Computed values

Formula	Case	Functional	Remark	Layer-resolved out-of-plane cation–anion polar shift (cation layer 2) [Å]	Layer-resolved out-of-plane cation–anion polar shift (cation layer 3) [Å]	Layer-resolved out-of-plane cation–anion polar shift (cation layer 4) [Å]	Layer-resolved out-of-plane cation–anion polar shift (cation layer 5) [Å]	Layer-resolved out-of-plane cation–anion polar shift (cation layer 6) [Å]	Layer-resolved out-of-plane cation–anion polar shift (cation layer 7) [Å]
IrO$_2$/o-Hf$_{0.5}$Zr$_{0.5}$O$_2$/IrO$_2$ stack in short circuit ((001)-oriented Pca2_1 film, O-terminated (100) electrodes)	8 cation planes thick, ordered alloy, rutile IrO2 strained to fit the film, abrupt single-domain model, polarization counted from cubic fluorite, with 1/2 O removed and 1/2 F added for each outermost cation at its top interface, polarized away from the top interface, planes counted from the interface that the polarization points away from	r2SCAN+rVV10	not checked against measurements	0.18	0.22	0.22	0.22	0.22	0.21
MFM capacitor at V = 0 (film: Pca21 ZrO$_2$ (001), both electrodes: W (110))	8 cation planes thick, bcc W strained to fit the film, abrupt single-domain model, polarization counted from cubic fluorite, with 1/2 H added for each outermost cation at its top interface, polarized toward the top interface, planes counted from the interface that the polarization points away from	r2SCAN+rVV10	not checked against measurements	0.27	0.29	0.29	0.30	0.30	0.30